Computed values

| Compound | Symmetry | System | Theory | Remark | a_iso(¹⁷O) [MHz] | ¹⁷O anisotropic HFCC A_aniso (A∥ = A_iso + 2A_aniso) [MHz] | Oxygen-17 quadrupole coupling constant (QCC) [MHz] | Spin-up minus spin-down electron count in the atom's Voronoi cell [electrons] |
|---|---|---|---|---|---|---|---|---|
| monoclinic HfO2 | P2_1/c, No. 14 | Au_{Hf}, charge 0, spin 1/2, about C1 symmetry, nucleus: O with 3 Hf at 2.07 to 2.15 Å, 2.7 Å from the atom with the most spin | PBEsol on HSE06 geometries | this charge is never the stable one | -1.41 | -4.84 | 0.99 | 0.029 |